GGA-PBEsol predicts that R3c LiTaO3 with a 180° domain wall on (10-10) (the X wall) has a width 2ξ of the hyperbolic-tangent domain wall profile of 2.2 angstrom.

r²SCAN gives the (110) 180° DW in the tetragonal phase of PbTiO3 (remark: the same calculation in r2SCAN+rVV10 missed its lab check) a width 2ξ of the hyperbolic-tangent domain wall profile of 2.4 angstrom.

r²SCAN gives R3c LiNbO3 with a 180° domain wall on (10-10) (X-wall, +3% biaxial strain in the basal plane) a width 2ξ of the hyperbolic-tangent domain wall profile of 2.3 angstrom.

r2SCAN+rVV10 predicts that the (110) 180° DW in the tetragonal phase of BaTiO3 (biaxially strained by -2.5% in the plane perpendicular to the polarization) (remark: this method missed its lab check) has a width 2ξ of the hyperbolic-tangent domain wall profile of 3.1 angstrom.

r2SCAN+rVV10 predicts that the 180° domain wall on (110) in tetragonal KNbO3 (at -2% biaxial strain across the polar axis) (remark: this method missed its lab check) has a width 2ξ of the hyperbolic-tangent domain wall profile of 2.9 angstrom.